Simulation summary

r²SCAN gives monoclinic (P21/c) ZrO2 with Sr on 6.25% of the cation sites and compensating vacancies on 3.12% of the O sites (clamped to the polar phase's (111) plane at +2% biaxial strain, in its own lowest orientation, one quasi-random Zr30Sr2O62 cell) (remark: not checked against measurements) a shortest cell edge in the pseudocubic setting of 5.041 Å, a middle pseudocubic lattice parameter of 5.198 Å and a maximum pseudocubic lattice parameter of 5.349 Å.
LDA predicts that aluminum-doped ZrO2, antipolar orthorhombic phase (Pbca), 6.25% of cation sites doped, 1.56% of oxygen sites vacant as compensation (clamped to the polar phase's (111) plane at +2% biaxial strain, in its own lowest orientation, one quasi-random Zr30Al2O63 cell) (remark: not checked against measurements) has a shortest cell edge in the pseudocubic setting of 5.041 Å, a middle pseudocubic lattice parameter of 5.057 Å and a maximum pseudocubic lattice parameter of 5.224 Å.
PBEsol predicts that ZrO2 with the monoclinic P21/c structure, La acceptors on 6.25% of the cation sublattice, O-site vacancies (1.56%) providing charge compensation (clamped to the polar phase's (001) plane at -1% biaxial strain, in its own lowest orientation, one quasi-random Zr30La2O63 cell) (remark: not checked against measurements) has a shortest cell edge in the pseudocubic setting of 5.025 Å, a middle pseudocubic lattice parameter of 5.231 Å and a maximum pseudocubic lattice parameter of 5.340 Å.
r2SCAN+rVV10 predicts that non-polar orthorhombic (Pbcn) Hf0.5Zr0.5O2 with Sn on 6.25% of the cation sites (stress-free, one quasi-random Hf15Zr15Sn2O64 cell) (remark: not checked against measurements) has a shortest cell edge in the pseudocubic setting of 4.945 Å, a middle pseudocubic lattice parameter of 5.202 Å and a maximum pseudocubic lattice parameter of 5.686 Å.
LDA predicts that polar orthorhombic Hf0.5Zr0.5O2 (space group Pca2₁) (clamped to the polar phase's (001) plane at -3% biaxial strain, in its own lowest orientation, one quasi-random Hf16Zr16O64 cell) (remark: not checked against measurements) has a shortest cell edge in the pseudocubic setting of 4.847 Å, a middle pseudocubic lattice parameter of 5.042 Å and a maximum pseudocubic lattice parameter of 5.255 Å.
PBEsol predicts that vacancy-compensated antipolar Pbca-HfO2 (3.12 cation% La, 3.12 cation% Gd, 1.56% of O sites vacant) (stress-free, one quasi-random Hf30LaGdO63 cell) (remark: not checked against measurements) has a shortest cell edge in the pseudocubic setting of 5.011 Å, a middle pseudocubic lattice parameter of 5.082 Å and a maximum pseudocubic lattice parameter of 5.241 Å.
r²SCAN predicts that polar o-ZrO2 with 6.25% of the cations replaced by Sc and 1.56% of the O sites left vacant as compensation (clamped to the polar phase's (111) plane at +2% biaxial strain, in its own lowest orientation, one quasi-random Zr30Sc2O63 cell) (remark: not checked against measurements) has a shortest cell edge in the pseudocubic setting of 5.107 Å, a middle pseudocubic lattice parameter of 5.142 Å and a maximum pseudocubic lattice parameter of 5.320 Å.
PBEsol predicts that vacancy-compensated antipolar Pbca-ZrO2 (6.25 cation% Ga, 6.25 cation% Sc, 3.12% of O sites vacant) (stress-free, one quasi-random Zr28Ga2Sc2O62 cell) (remark: not checked against measurements) has a shortest cell edge in the pseudocubic setting of 5.030 Å, a middle pseudocubic lattice parameter of 5.065 Å and a maximum pseudocubic lattice parameter of 5.201 Å.
LDA gives monoclinic (P21/c) HfO2 with Al on 3.12% of the cation sites and F on 1.56% of the anion sites (stress-free, one quasi-random Hf31AlO63F cell) (remark: not checked against measurements) a shortest cell edge in the pseudocubic setting of 5.044 Å, a middle pseudocubic lattice parameter of 5.123 Å and a maximum pseudocubic lattice parameter of 5.223 Å.
PBEsol gives yttrium and molybdenum co-doped ZrO2, monoclinic P21/c polymorph, 12.5% and 6.25% of cation sites respectively (stress-free, one quasi-random Zr26Y4Mo2O64 cell) (remark: not checked against measurements) a shortest cell edge in the pseudocubic setting of 5.150 Å, a middle pseudocubic lattice parameter of 5.233 Å and a maximum pseudocubic lattice parameter of 5.300 Å.
HSE06 gives baddeleyite-type (P21/c) HfO2 with 6.25% of O sites left empty and no charge compensation of the vacancies (stress-free, Hf32O60 cell) (remark: not checked against measurements) a shortest cell edge in the pseudocubic setting of 5.119 Å, a middle pseudocubic lattice parameter of 5.173 Å and a maximum pseudocubic lattice parameter of 5.276 Å.
LDA gives Hf0.5Zr0.5O2 with the monoclinic P21/c structure, Ca acceptors on 3.12% of the cation sublattice, O-site vacancies (1.56%) providing charge compensation (clamped to the polar phase's (001) plane at +3% biaxial strain, in its own lowest orientation, one quasi-random Zr16Hf15CaO63 cell) (remark: not checked against measurements) a shortest cell edge in the pseudocubic setting of 5.061 Å, a middle pseudocubic lattice parameter of 5.151 Å and a maximum pseudocubic lattice parameter of 5.355 Å.
r2SCAN+rVV10 predicts that monoclinic (P21/c) ZrO2 with Ca on 3.12% of the cation sites and compensating vacancies on 1.56% of the O sites (clamped to the polar phase's (001) plane at -1% biaxial strain, in its own lowest orientation, one quasi-random Zr31CaO63 cell) (remark: not checked against measurements) has a shortest cell edge in the pseudocubic setting of 5.014 Å, a middle pseudocubic lattice parameter of 5.220 Å and a maximum pseudocubic lattice parameter of 5.334 Å.
r²SCAN predicts that erbium-doped tetragonal HfO2 (space group P42/nmc) with Er on 6.25% of its cation sites and compensating vacancies on 1.56% of its O sites (clamped to the polar phase's (111) plane at 0% biaxial strain, in its own lowest orientation, one quasi-random Hf30Er2O63 cell) (remark: not checked against measurements; the tetragonal cell is distorted, and is tetragonal only on average) has a shortest cell edge in the pseudocubic setting of 5.087 Å, a middle pseudocubic lattice parameter of 5.100 Å and a maximum pseudocubic lattice parameter of 5.182 Å.
LDA gives gadolinium-doped Hf0.5Zr0.5O2, antipolar orthorhombic phase (Pbca), 12.5% of cation sites doped, 3.12% of oxygen sites vacant as compensation (stress-free, one quasi-random Hf14Zr14Gd4O62 cell) (remark: not checked against measurements) a shortest cell edge in the pseudocubic setting of 5.040 Å, a middle pseudocubic lattice parameter of 5.087 Å and a maximum pseudocubic lattice parameter of 5.186 Å.
r²SCAN gives aluminum-doped tetragonal HfO2 (space group P42/nmc) with Al on 6.25% of its cation sites and compensating vacancies on 1.56% of its O sites (clamped to the polar phase's (001) plane at +1% biaxial strain, in its own lowest orientation, one quasi-random Hf30Al2O63 cell) (remark: not checked against measurements; the tetragonal cell is distorted, and is tetragonal only on average) a shortest cell edge in the pseudocubic setting of 5.036 Å, a middle pseudocubic lattice parameter of 5.060 Å and a maximum pseudocubic lattice parameter of 5.296 Å.
r2SCAN+rVV10 predicts that monoclinic (P21/c) Hf0.5Zr0.5O2 with Mg on 6.25% of the cation sites and compensating vacancies on 3.12% of the O sites (clamped to the polar phase's (001) plane at +2% biaxial strain, in its own lowest orientation, one quasi-random Hf15Zr15Mg2O62 cell) (remark: not checked against measurements) has a shortest cell edge in the pseudocubic setting of 5.123 Å, a middle pseudocubic lattice parameter of 5.146 Å and a maximum pseudocubic lattice parameter of 5.324 Å.
LDA predicts that ZrO2 with the monoclinic P21/c structure, Yb acceptors on 12.5% of the cation sublattice, O-site vacancies (3.12%) providing charge compensation (stress-free, one quasi-random Zr28Yb4O62 cell) (remark: not checked against measurements) has a shortest cell edge in the pseudocubic setting of 5.125 Å, a middle pseudocubic lattice parameter of 5.193 Å and a maximum pseudocubic lattice parameter of 5.250 Å.
r²SCAN gives gadolinium and tantalum co-doped HfO2, monoclinic P21/c polymorph, 6.25% and 6.25% of cation sites respectively (stress-free, one quasi-random Hf28Gd2Ta2O64 cell) (remark: not checked against measurements) a shortest cell edge in the pseudocubic setting of 5.130 Å, a middle pseudocubic lattice parameter of 5.198 Å and a maximum pseudocubic lattice parameter of 5.308 Å.
r²SCAN predicts that scandium-doped tetragonal HfO2 (space group P42/nmc) with Sc on 18.8% of its cation sites and compensating vacancies on 4.69% of its O sites (stress-free, one quasi-random Hf26Sc6O61 cell) (remark: not checked against measurements; the tetragonal cell is distorted, and is tetragonal only on average; nearer to cubic than to tetragonal) has a shortest cell edge in the pseudocubic setting of 5.074 Å, a middle pseudocubic lattice parameter of 5.080 Å and a maximum pseudocubic lattice parameter of 5.095 Å.
r2SCAN+rVV10 gives lanthanum-doped Hf0.5Zr0.5O2, antipolar orthorhombic phase (Pbca), 6.25% of cation sites doped, 1.56% of oxygen sites vacant as compensation (clamped to the polar phase's (001) plane at +2% biaxial strain, in its own lowest orientation, one quasi-random Hf15Zr15La2O63 cell) (remark: not checked against measurements) a shortest cell edge in the pseudocubic setting of 4.966 Å, a middle pseudocubic lattice parameter of 5.167 Å and a maximum pseudocubic lattice parameter of 5.387 Å.
PBEsol gives antipolar orthorhombic (Pbca) HfO2 with Ba on 9.38% of the cation sites and compensating vacancies on 4.69% of the O sites (stress-free, one quasi-random Hf29Ba3O61 cell) (remark: not checked against measurements) a shortest cell edge in the pseudocubic setting of 5.036 Å, a middle pseudocubic lattice parameter of 5.141 Å and a maximum pseudocubic lattice parameter of 5.269 Å.
LDA predicts that monoclinic (P21/c) HfO2 where Y and Ti occupy 6.25% and 3.12% of the cation sites and compensating vacancies occupy 1.56% of the O sites (stress-free, one quasi-random Hf29Y2TiO63 cell) (remark: not checked against measurements) has a shortest cell edge in the pseudocubic setting of 5.075 Å, a middle pseudocubic lattice parameter of 5.144 Å and a maximum pseudocubic lattice parameter of 5.222 Å.
r2SCAN+rVV10 gives antipolar orthorhombic (Pbca) HfO2 with Si on 3.12% of the cation sites and uncompensated vacancies on 1.56% of the O sites (stress-free, one quasi-random Hf31SiO63 cell) (remark: not checked against measurements) a shortest cell edge in the pseudocubic setting of 4.985 Å, a middle pseudocubic lattice parameter of 5.057 Å and a maximum pseudocubic lattice parameter of 5.224 Å.